Calculated properties

* epsilon-FeSi, germanium replacing iron, 1-in-16 replacement: PBEsol+SOC net spin moment of the cell 2.002 μB, largest spin moment on one atom 0.417 μB, largest orbital moment on one atom, in size 0.009 μB
* RaMn₂O₃ (C2/m), neutral fluorine interstitial, calculated in a cell of 36 atoms: DFT (PBEsol) net spin moment of the cell 1 μB, largest spin moment on one atom 3.875 μB
* In₅Al₂As₇ (I-4m2), neutral vacant arsenic site (site 3 of 4), calculated in a cell of 28 atoms: r2SCAN meta-GGA (remark: doubtful) net spin moment of the cell 0.481 μB, largest spin moment on one atom 0.054 μB
* Y₂ScAlO₆ (R-3), lead replacing scandium, 1-in-4 replacement: DFT-LDA net spin moment of the cell 0.975 μB, largest spin moment on one atom 0.230 μB